Simulation summary

1. Np3Ni8Zn (R3m): DFT-r2SCAN ρ 12.11 g/cm^3, energy relative to competing phases 3 meV atom⁻¹, E_coh per atom 4.60 eV/atom, electronic density of states at the Fermi level N(EF) 0.85 per eV per atom
2. GaAl2Sb3 (Cc, #9): DFT-r2SCAN ρ 4.62 g/cm^3, energy relative to competing phases 3 meV atom⁻¹, E_coh per atom 3.20 eV/atom
3. ScMn2B2 (I4/mmm, #139): DFT-r2SCAN ρ 5.32 g/cm^3, energy relative to competing phases 55 meV atom⁻¹, E_coh per atom 5.05 eV/atom, electronic density of states at the Fermi level N(EF) 0.39 per eV per atom
4. MoTe2 (Pmn21), no spin: DFT-r2SCAN ρ 7.03 g/cm^3, E_coh per atom 3.68 eV/atom, electronic density of states at the Fermi level N(EF) 0.163 per eV per atom [measured: MoTe2 (P63/mmc): density = 7.7 g/cm³, cohesive energy = 4.05 eV per atom (heats of formation)]
5. L12 Ag3Au (Pm-3m, #221): r2SCAN+rVV10 ρ 12.73 g/cm^3, energy relative to competing phases -5 meV atom⁻¹, E_coh per atom 3.39 eV/atom, electronic density of states at the Fermi level N(EF) 0.24 per eV per atom
6. PbSb2O6-type strontium metaantimonate: DFT-r2SCAN ρ 5.42 g/cm^3, energy relative to competing phases -104 meV atom⁻¹, E_coh per atom 4.74 eV/atom
7. Na5Ag3S4 (Pccm, #49): DFT-r2SCAN ρ 3.42 g/cm^3, energy relative to competing phases 148 meV atom⁻¹, E_coh per atom 2.89 eV/atom
8. Na2Te2O5 (sodium ditellurite) (C2/c, #15): DFT-r2SCAN ρ 4.63 g/cm^3, energy relative to competing phases -2 meV atom⁻¹, E_coh per atom 3.77 eV/atom [measured: Na2Te2O5 (amorphous): density = 4.2 g/cm³]
9. Li2PtIn (F-43m, #216): DFT-r2SCAN ρ 8.49 g/cm^3, energy relative to competing phases -48 meV atom⁻¹, E_coh per atom 3.44 eV/atom, electronic density of states at the Fermi level N(EF) 0.34 per eV per atom
10. Mn3Ge5Br16 (Cm, #8): DFT-r2SCAN ρ 3.96 g/cm^3, energy relative to competing phases 28 meV atom⁻¹, E_coh per atom 2.91 eV/atom
11. CdZn4Se4S (Imm2, #44): DFT-r2SCAN ρ 5.17 g/cm^3, energy relative to competing phases 13 meV atom⁻¹, E_coh per atom 2.85 eV/atom
12. CeSbTe (Pnma, #62): r2SCAN+rVV10 ρ 7.19 g/cm^3, energy relative to competing phases -103 meV atom⁻¹, E_coh per atom 4.61 eV/atom, electronic density of states at the Fermi level N(EF) 0.38 per eV per atom
13. PrSbO4 (P21/c, #14): r2SCAN+rVV10 ρ 6.74 g/cm^3, energy relative to competing phases -57 meV atom⁻¹
14. Ba2ThO4 (Pbca): DFT-r2SCAN ρ 6.77 g/cm^3, energy relative to competing phases 28 meV atom⁻¹, E_coh per atom 6.43 eV/atom
15. Bi3InS6 (P21/m): optB86b-vdW ρ 6.37 g/cm^3, energy relative to competing phases 38 meV atom⁻¹
16. Ca3Pd4Ge4 (Immm): DFT-r2SCAN ρ 6.65 g/cm^3, energy relative to competing phases 59 meV atom⁻¹, E_coh per atom 4.21 eV/atom, electronic density of states at the Fermi level N(EF) 0.45 per eV per atom
17. SrTi2O5 (Cmcm, #63): DFT-r2SCAN ρ 4.48 g/cm^3, energy relative to competing phases 65 meV atom⁻¹, E_coh per atom 6.50 eV/atom
18. ErUN2 (P4/mmm, #123): DFT-r2SCAN ρ 12.58 g/cm^3, energy relative to competing phases 33 meV atom⁻¹, electronic density of states at the Fermi level N(EF) 0.37 per eV per atom
19. Li2NiOF2 (P4/nmm, #129): r2SCAN+rVV10 ρ 4.17 g/cm^3, energy relative to competing phases 43 meV atom⁻¹, E_coh per atom 4.63 eV/atom
20. Cu2InAlSe4 (I-4, #82): DFT-r2SCAN ρ 5.27 g/cm^3, energy relative to competing phases 4 meV atom⁻¹, E_coh per atom 3.64 eV/atom
21. TaSe2 (tantalum diselenide) (P63/mmc, #194): vdW-DF-cx ρ 8.84 g/cm^3, energy relative to competing phases -52 meV atom⁻¹, electronic density of states at the Fermi level N(EF) 0.83 per eV per atom [measured: density = 8.66 g/cm³ (2H)]
22. Ti2MoB6 (P6/mmm, #191): DFT-r2SCAN ρ 5.55 g/cm^3, energy relative to competing phases 32 meV atom⁻¹, E_coh per atom 6.65 eV/atom, electronic density of states at the Fermi level N(EF) 0.30 per eV per atom
23. TiNb5C5 (C2/m): DFT-r2SCAN ρ 7.26 g/cm^3, energy relative to competing phases 31 meV atom⁻¹, E_coh per atom 7.52 eV/atom, electronic density of states at the Fermi level N(EF) 0.33 per eV per atom
24. Y2Au3Cd3 (R3m, #160): DFT-r2SCAN ρ 10.82 g/cm^3, energy relative to competing phases 18 meV atom⁻¹, E_coh per atom 3.33 eV/atom, electronic density of states at the Fermi level N(EF) 0.50 per eV per atom